formula & symmetry & case & method & formation energy [eV/atom] \\
\hline
Ge$_3$As$_2$Se$_3$ & No. 166 & no spin & r2SCAN+rVV10 & -0.2 \\
K2Te & Fddd & - & r2SCAN & -1.1 \\
YZrIrO6 & P21/c & - & r2SCAN & -2.6 \\
Y$_2$ZnGeO$_6$ & No. 5 & - & r2SCAN & -2.8 \\
Nb-Fe compound Nb$_5$Fe$_3$ & No. 123 & - & r2SCAN & 0.1 \\
SrW5Ge3 & P-1 & - & r2SCAN & -0.1 \\
Mg3TiSe5 & P21/m & - & r2SCAN+rVV10 & -1.4 \\
ordered AlTe$_{0.5}$S$_{2.5}$ & No. 1 & - & r2SCAN+rVV10 & -0.7 \\
calcium aluminum fluoride Ca$_2$AlF$_7$ & No. 62 & - & r2SCAN & -4.1 \\
Si$_3$BP$_5$ & No. 194 & - & r2SCAN+rVV10 & 0.1 \\
lanthanum niobium oxide La$_2$NbO$_5$ & No. 12 & - & r2SCAN & -3.3 \\
tin vanadium oxide Sn$_2$VO$_5$ & No. 14 & - & r2SCAN+U+rVV10 & -2.1 \\
Ti4MnC3 & P63/mmc & - & r2SCAN & -0.8 \\
indium vanadium telluride In$_2$V$_2$Te$_5$ & No. 166 & - & r2SCAN+rVV10 & -0.5 \\
zinc tin oxide ZnSnO & No. 160 & - & r2SCAN+rVV10 & -1.1 \\
scandium aluminum phosphide ScAlP$_2$ & No. 156 & - & r2SCAN+rVV10 & -1.0 \\